orthorhombic Ni<sub>4</sub>Ti<sub>3</sub>Ge<sub>4</sub> in Immm was studied in DFT-r2SCAN, where its heat of formation equals -0.6 eV atom⁻¹.
Within DFT-PBEsol, orthorhombic GaAlSrS<sub>4</sub> in I222 is found to have a longitudinal sound velocity v<sub>l</sub> (polycrystalline) of 4.715 km s⁻¹, a transverse sound velocity v<sub>t</sub> of the polycrystalline aggregate of 2.753 km s⁻¹ and a θ<sub>D</sub> from the mean sound velocity of 320.5 K.
Within DFT-HSE06, monoclinic NaLiZnSe₂ in C2/m, no. 12 is found to have an a-axis lattice constant of 13.93 Å, a length of lattice vector b of 4.079 Å, a lattice parameter c of 9.986 Å, a mass per unit volume of 3.745 g/cm³, an average nearest-neighbor distance of 2.600 Å and a conventional unit-cell parameter β of 127.7 deg.
tetragonal GaPd<sub>2</sub>MgSr in I-4m2 was studied in DFT-r2SCAN, where its heat of formation equals -0.7 eV atom⁻¹.
Ti substituting for Si in Y5Si3 in P63/mcm (1 in 12) was studied in DFT-r2SCAN (remark: doubtful), where its largest single-site spin moment (m<sub>max</sub>) equals 2.033 μB.
A neutral vacancy on the arsenic sublattice (V<sub>As</sub>) (site 2 of 6) in orthorhombic Ga<sub>3</sub>In<sub>2</sub>BAs<sub>6</sub> in Pmm2 (24-atom supercell, elemental reference states) was studied in DFT-PBEsol, where its E<sub>form</sub> equals 2.0 eV.
Within DFT (LDA), rhombohedral V<sub>7</sub>Nb<sub>7</sub>Ta<sub>7</sub>C<sub>12</sub>P<sub>2</sub> in R3 (long dopant–dopant distance) is found to have a density of states within about 0.4 eV of the Fermi energy of 0.509 states/eV per atom.
Within DFT-PBEsol, SrAg5Se4 in Immm is found to have a heat of formation of -0.4 eV atom⁻¹.
Within WC, tetragonal YSr<sub>4</sub>Te<sub>5</sub> in I4/m is found to have a density of states within about 0.4 eV of the Fermi energy of 0.338 states/eV per atom.
A neutral vacancy on the fluorine sublattice (V<sub>F</sub>) (site 3 of 3) in monoclinic CsHPtF<sub>6</sub> in C2 (36-atom supercell, elemental reference states) was studied in GAM (remark: doubtful: it includes the strain energy of another functional's geometry), where its E<sub>form</sub> equals 2.1 eV.
Within DFT-HSE06, triclinic Ni<sub>8</sub>Pd<sub>2</sub>CoMn in P-1 is found to have a net spin moment of 1.1 μB per atom.
A phosphorus-for-oxygen substitution (P<sub>O</sub>) (4-fold site) in orthorhombic calcium metagermanate perovskite (1 of 24 replaced) was studied in DFT-HSE06, where its substitutional energy equals 7.8 eV.
Within r²SCAN+D3(BJ), a nanosheet of monoclinic SbVS<sub>4</sub> in P2/m (1L) is found to have a calculated bandgap of 0.0 eV.
cubic Pd<sub>12</sub>W in Im-3 was studied in AM05, where its density of states within about 0.4 eV of the Fermi energy equals 1.183 states/eV per atom.
Within DFT-r2SCAN, orthorhombic W<sub>2</sub>S<sub>2</sub>TeSe in Imm2 is found to have a calculated bandgap of 0.3 eV.
A sheet of LaAt3 in Cmcm (1 layer) was studied in rVV10, where its harmonic mean of the directional hole effective masses equals 0.388 mₑ.
Mn substituting for Ti in Ti2Co3Ni in R-3m (1 in 8) was studied in HSEsol, where its spin polarization around the Fermi energy equals -23.59 %, its net spin magnetisation per cell equals 15.51 μB and its largest single-site spin moment (m<sub>max</sub>) equals 4.086 μB.
A neutral Sb vacancy (site 1 of 2) in Sr2Sb2O7 in Imma (44-atom cell, from the pure elements) was studied in DFT-r2SCAN, where its E<sub>form</sub> equals 14.4 eV.
tetragonal Sn<sub>2</sub>NiSrGe in I4mm was studied in DFT-r2SCAN, where its density of states within about 0.4 eV of the Fermi energy equals 0.310 states/eV per atom.
A tin-for-aluminum substitution (Sn<sub>Al</sub>) in zinc-blende aluminum arsenide in F-43m (1 of 16 replaced) was studied in DFT-PBEsol (remark: doubtful: the moment doesn't fit the electron count, so bands are partly filled on this k-mesh), where its net spin magnetisation per cell equals 0.702 μB and its largest single-site spin moment (m<sub>max</sub>) equals 0.095 μB.
orthorhombic AlCuTi<sub>2</sub> in Pmmm was studied in DFT-r2SCAN, where its a-axis lattice constant equals 2.870 Å, its length of lattice vector b equals 3.942 Å and its lattice parameter c equals 10.61 Å.
Within DFT-HSE06, orthorhombic ZnHgS<sub>2</sub> in Pna2<sub>1</sub> is found to have a calculated bandgap of 1.7 eV.
Within DFT-HSE06, a vanadium-for-zirconium substitution in cubic InNiRuZr in F-43m (1 of 8 replaced) is found to have a substitutional energy of 1.5 eV.
The (001) surface of Sr5O4 in I4/m (10.4 Å film) was studied in DFT (LDA), where its VBM depth below vacuum equals 2.4 eV.